compound; symmetry; case; method; remark; ²⁷Al Fermi contact coupling A_iso [MHz]; ²⁷Al anisotropic hyperfine constant b (A∥ = a + 2b) [MHz]
aluminum nitride; -; complex formed by a Mg-for-Al substitution and a Zn-for-Al substitution, charge +1, spin 3/2, about C1 symmetry, nucleus: Al with 4 N at 1.87 to 1.91 Å, 1.91 Å from the atom with the most spin; DD-PBE0 on HSE06 geometries; "the ground state is unsure; the isotropic part lacks core polarization"; -8.07; 0.43
corundum (alumina); -; Tc-for-Al substitution, charge -1, spin 1/2, about C3 symmetry, nucleus: Al with 6 O at 1.84 to 2.02 Å, 2.76 Å from the atom with the most spin, mean of 3 alike; r2SCAN on HSE06 geometries; the isotropic part lacks core polarization; 1.51; 0.67
HZO; Pc; complex formed by an Al-for-Hf substitution and a N-for-O substitution, polar orthorhombic phase, Hf and Zr in alternate (001) planes, charge +3, spin 1/2, on the O site with 2 Hf and 1 Zr at a mean 2.11 Å, about C1 symmetry, nucleus: Al with 4 O at 1.79 to 1.89 Å, 1 N at 1.94 Å, 1 Hf at 2.91 Å and 1 Zr at 2.93 Å, part of the defect, 1.94 Å from the atom with the most spin; PBEsol on HSE06 geometries; the isotropic part lacks core polarization; 39.1; 5.10
tetragonal rutile tin dioxide; -; complex formed by an Al-for-Sn substitution and an Al-for-Sn substitution, charge -1, spin 1/2, about Cs symmetry, nucleus: Al with 6 O at 1.89 to 2.11 Å, part of the defect, 2.11 Å from the atom with the most spin; DFT-HSE06; the isotropic part lacks core polarization; -13.6; 0.86
4H-silicon carbide; P63mc; complex formed by an Al-for-Si substitution and a C antisite on the Si site, 4H polytype, charge 0, spin 1/2, on the quasi-cubic site of Si and the quasi-cubic site of Si, about C1 symmetry, nucleus: Al with 4 C at 1.95 to 2.16 Å, part of the defect, 2.16 Å from the atom with the most spin; DFT-HSE06; the isotropic part lacks core polarization; -46.8; 12.1